First-principles data

formula & space group & case & method & remark & result \\
\hline
Sr2As & I4/mmm & - & HSE06 hybrid DFT & doubtful: it includes the strain energy of another functional's geometry & E$_{form}$ -0.97 eV atom⁻¹ \\
corundum-type Ti2O3 & R-3c & H substituting for O, 16.7% H & r2SCAN meta-GGA & - & lattice constant c 14.03 Å; average distance from the impurity site to the 4 nearest atoms 2.063 Å; ΔV$_{atom}$/V$_{atom}$ 0.073 % \\
TaNb$_4$C$_5$ & R$\bar{3}$m & - & MVS & - & D(E) averaged from about 0.4 eV below to about 0.4 eV above E$_F$ 0.337 states/eV per atom \\
TaW$_5$(100) & C2/m & d$_{slab}$ = 9.5 Å & DFT (PBEsol) & - & surface energy per unit area 4.38 J/m^2 \\
Nb$_{14}$WZn & P4/mmm & neutral tungsten antisite on the niobium site (site 2 of 5), simulation box of 32 atoms & HSE06 hybrid DFT & - & D(E) averaged from about 0.4 eV below to about 0.4 eV above E$_F$ 0.851 states/eV per atom \\
cubic perovskite SrTiO$_3$ & - & selenium incorporated on the oxygen sublattice, 1 out of 24 & r2SCAN meta-GGA & doubtful: the cell's symmetry or starting geometry may have kept it from a lower structure & average distance from the impurity site to the 2 nearest atoms 2.295 Å; ΔV$_{atom}$/V$_{atom}$ 4.758 % \\
La6Pd6Ag6Al11Ga & Cmm2 & - & HISS & - & D(E) averaged from about 0.4 eV below to about 0.4 eV above E$_F$ 0.509 states/eV per atom \\
SrCaBi$_6$ & P4/mmm & neutral bismuth antisite on the calcium site, simulation box of 32 atoms & MS1 & doubtful & D(E) averaged from about 0.4 eV below to about 0.4 eV above E$_F$ 0.567 states/eV per atom \\
Li$_2$PtF$_6$(100) & P4$_2$/mnm & d$_{slab}$ = 9.3 Å & optB86b-vdW & - & ionization energy 8.15 eV \\
CaZnP & C2/m & (001) surface, 12.5 Å film & HSEsol & - & ionization energy 3.13 eV \\
Cu$_2$ZnO$_4$ & I4$_1$/amd & - & r2SCAN meta-GGA & not the ground state & maximum site-projected spin moment 1.029 Bohr magnetons \\
Si$_2$GeSn & P2/m & antimony incorporated on the silicon sublattice (next to 1 Ge and 3 Si), 1 out of 16 & AM05 & - & computed energy gap between occupied and unoccupied states 0.000 eV \\